InAl5P6 in C222 was studied in PBEsol0, where its calculated largest Eg near the Fermi energy equals 2.930 eV and its calculated E_gap (HOMO-LUMO) equals 2.930 eV. Sc2ZrPd in P4/mmm was studied in HSE06, where its calculated energy band gap equals 0.0 eV. A neutral O vacancy in Sc3GaO in Pm-3m (40-atom cell, from the pure elements) was studied in PBEsol, where its E_f equals 6.9 eV. A (100)-oriented surface of ScFeSi in #139 (film 7.7 angstroms in thickness) was studied in r2SCAN, where its calculated energy band gap equals 0.0 eV. The neutral v(Te) defect (site 7 of 7) in CdHg6Te7 in #8 (periodic cell with 42 atoms) was studied in r2SCAN, where its mean outward relaxation of the nearest neighbours around the defect equals -0.110 angstrom and its maximum change in position of a host atom equals 2.398 angstrom. Within HSE03+SOC, a (001)-oriented surface of BaIrIn2 in #63 (film 12.1 angstroms in thickness) is found to have an E_vac − EF of 3.5 eV. Within PBEsol, a neutral Cl vacancy in CsInVCl6 in P312 (27-atom cell) (remark: not the ground state) is found to have a total magnetic moment per cell of 8 Bohr magnetons and a largest on-site spin moment of 2.243 Bohr magnetons. The Nb(V) defect in Ta2V3Mo in #166 (1-in-12 replacement) was studied in HSE06, where its ΔE_sub equals 0.6 eV. Within r²SCAN+rVV10, a (100)-oriented surface of V2MoO6 in #136 (film 7.0 angstroms in thickness) is found to have a magnetic moment of 0.4 μB/atom. Bi substituting for Ge in Zn2GeO4 in I41/amd (1 in 4) was studied in PET-OMat-S+D3(BJ) (machine-learned potential), where its ΔE_sub equals 2.7 eV. Co4Pt5Ni4 in #87 was studied in MACE-MPA-0 (machine-learned potential), where its lowest zone-center optical phonon frequency (negative if imaginary) equals 79.69 cm^-1. Within PET-OMat-S+D3(BJ) (machine-learned potential), Se substituting for Te in Rb2ZnTe2 in Ibam (1 in 12) is found to have a ΔE_sub of -0.4 eV. Within HSE06, a (110)-oriented film of PbO2 (~9 Å thick, outermost O replaced by Se) is found to have a calculated energy band gap of 1.4 eV. Within r2SCAN, a (11-20)-oriented surface of Mg2Pb2SnS5 in #160 (film 7.9 angstroms in thickness) (remark: doubtful: the cells may differ in a second way, such as a distortion that only some of them made, so their differences needn't come from the stated change) is found to have a surface energy of 0.3 J m⁻². A (010)-oriented surface of Zr2CoGa in #11 (film 3.7 angstroms in thickness) was studied in PBEsol, where its E_vac − EF equals 4.0 eV. The neutral v(In) defect in InAl3P3As in #8 (periodic cell with 48 atoms) was studied in PBEsol+D3(BJ) (remark: doubtful: the moment doesn't fit the electron count, so bands are partly filled on this k-mesh), where its total magnetic moment per cell equals 1.907 Bohr magnetons and its largest on-site spin moment equals 0.224 Bohr magnetons. Sc8Al3InSe4 in #166 was studied in SevenNet-l3i5 (machine-learned potential), where its G_VRH equals 30.37 GPa, its Hill-averaged Young's modulus equals 80.33 GPa, its c11 equals 108.4 GPa, its c12 equals 42.19 GPa, its c13 equals 66.83 GPa and its c33 equals 120.5 GPa. The neutral v(Ge) defect (site 2 of 2) in GeSiC3 in #8 (50-atom supercell, referenced to the pure elements) was studied in TM (remark: doubtful: it includes the strain energy of another functional's geometry), where its E_f equals 0.9 eV. Within r2SCAN, the Ti(V) defect in VNi2Si3 in #115 (1-in-4 replacement) is found to have a cell length a of 3.805 angstrom, a lattice constant c of 5.524 angstrom, an average bond length at the dopant site (4 nearest neighbors) of 2.385 angstrom and a per-atom volume change ΔV/V0 of 0.916 %. Within r2SCAN, SnGeTe4 in #82 (remark: doubtful: it relaxed to a cell whose proportions differ from the given one's by over 8%) is found to have a volume of 38 Å³/atom. The neutral Sc(i) defect in YScO3 in #148 (periodic cell with 40 atoms) was studied in r2SCAN, where its maximum change in position of a host atom equals 0.353 angstrom. Within HSE06, MnPdCu4 in #216 is found to have a density of electronic states g(E) within roughly 0.4 eV on either side of the Fermi level of 0.286 states/eV per atom, a spin polarization near EF of -7.11 % and a largest on-site spin moment of 4.548 Bohr magnetons. Within HSE06, a (100)-oriented surface of CsCNSe in #62 (film 4.0 angstroms in thickness) is found to have an IP of 6.2 eV. Within HSEsol, the (100) surface of Hf2ZrNbN4 in I-4m2 (6.7 Å film) is found to have a calculated energy band gap of 0.0 eV. ScInCrF6 in C2 was studied in DSH, where its calculated largest Eg near the Fermi energy equals 6.751 eV, its calculated E_gap (HOMO-LUMO) equals 6.751 eV and its largest on-site spin moment equals 3.414 Bohr magnetons. A (11-20)-oriented surface of Sr2Zn2GeSn in #187 (film 8.9 angstroms in thickness) was studied in r²SCAN+rVV10, where its IP equals 3.6 eV. Within PBEsol, the Cd(Pd) defect (13-fold site) in Pd8SnAs2 in #2 (1-in-24 replacement) is found to have a ΔE_sub of 0.0 eV. Mn substituting for Cr in Rb3CrO8 in I-42m (1 in 4) was studied in r²SCANh, where its calculated largest Eg near the Fermi energy equals 1.821 eV, its calculated E_gap (HOMO-LUMO) equals 1.821 eV, its total magnetic moment per cell equals 5 Bohr magnetons and its largest on-site spin moment equals 2.919 Bohr magnetons. Within OFR2, a (11-20)-oriented surface of ScZrP2 in #166 (film 9.2 angstroms in thickness) is found to have a density of electronic states g(E) within roughly 0.2 eV on either side of the Fermi level of 0.344 states/eV per atom. Bi substituting for Sb (next to 4 Ga) in Ga2AlSb3 in P31m (1 in 18) was studied in HSE06 (remark: doubtful: it includes the strain energy of another functional's geometry), where its ΔE_sub equals 0.5 eV. Within LDA, the neutral v(P) defect in Al2PAs in #115 (32-atom supercell, referenced to the pure elements) (remark: doubtful: it includes the strain energy of another functional's geometry) is found to have an E_f of 4.4 eV. Within HSE06, a neutral Pb interstitial in Cs2PbSn2Te4 in C2/m (27-atom cell, from the pure elements) is found to have an E_f of 1.3 eV.